Simulation summary

GeH3Cl in Cmc21, at 4.5 GPa / G0W0+BSE / Eb (lowest direct exciton): 0.640 eV / lowest dipole-allowed exciton energy: 6.902 eV / 589 nm refractive index with excitonic contributions included: 1.911
CdO2 in Pa-3, no. 205, constrained to the MgO2 lattice / HSE06+BSE / Eb (lowest direct exciton): 0.882 eV / lowest dipole-allowed exciton energy: 3.167 eV / 589 nm refractive index with excitonic contributions included: 1.968
TlCs3Cl4 in I4/mmm, no. 139 / HSE06+BSE / Eb (lowest direct exciton): 1.210 eV / lowest dipole-allowed exciton energy: 3.761 eV / 589 nm refractive index with excitonic contributions included: 1.874
SnNa2TeO6 in R3, no. 146, ε = +2% along [0001], all other strain components zero / HSE06+BSE / Eb (lowest direct exciton): 0.876 eV / 589 nm refractive index with excitonic contributions included: 1.903
TaInSr2O6 in C2/m, no. 12 / HSE06+BSE / Eb (lowest direct exciton): 0.872 eV / lowest dipole-allowed exciton energy: 5.075 eV / 589 nm refractive index with excitonic contributions included: 2.094
SrAl2TiO6 in R-3 / HSE06+BSE / Eb (lowest direct exciton): 1.540 eV / lowest dipole-allowed exciton energy: 3.784 eV / 589 nm refractive index with excitonic contributions included: 1.958
Sc2CdO4 in R3m, on the lattice of Sc2ZnO4 / HSE06+BSE / Eb (lowest direct exciton): 0.478 eV / lowest dipole-allowed exciton energy: 3.548 eV / 589 nm refractive index with excitonic contributions included: 2.122
InPO4 in C222_1, no. 20 / HSE06+BSE / Eb (lowest direct exciton): 1.048 eV / 589 nm refractive index with excitonic contributions included: 1.721 [expt.: InPO4 (orthorhombic, Cmcm): refractive index = 1.618 (middle principal value)]
WZnO4 in P2/c, no. 13, under uniaxial strain of +2.4% in the [001] direction / G0W0+BSE / Eb (lowest direct exciton): 0.413 eV / lowest dipole-allowed exciton energy: 4.486 eV / 589 nm refractive index with excitonic contributions included: 2.298 [expt.: unstrained WZnO4 (P2/c): refractive index = 2.19 (single crystal, at 633 nm)]
Cs3F2Cl in P-3m1, no. 164 / HSE06+BSE / Eb (lowest direct exciton): 0.944 eV / lowest dipole-allowed exciton energy: 5.337 eV / 589 nm refractive index with excitonic contributions included: 1.672
SrCO3 in C2/m, no. 12, constrained to the BaCO3 lattice / HSE06+BSE / Eb (lowest direct exciton): 1.840 eV / 589 nm refractive index with excitonic contributions included: 1.694 [expt.: unstrained SrCO3 (Pnma): refractive index = 1.61 (at 589 nm)]
HgGeF6 in R-3, no. 148 / HSE06+BSE / Eb (lowest direct exciton): 1.359 eV / 589 nm refractive index with excitonic contributions included: 1.665